Computed values

titanium molybdenum germanide Ti3MoGe2 (P-3m1)
functional: r2SCAN meta-GGA
density of states within about 0.2 eV of the Fermi level: 0.680 states/eV per atom
Drude plasma energy (mean over directions): 3.440 eV
Drude plasma energy (in the basal plane): 2.873 eV
Drude plasma energy (along c): 4.359 eV
resistivity times mean free path, ρλ (mean over directions): 13.53 10⁻¹⁶ Ω m²
resistivity times mean free path, ρλ (in the basal plane): 16.78 10⁻¹⁶ Ω m²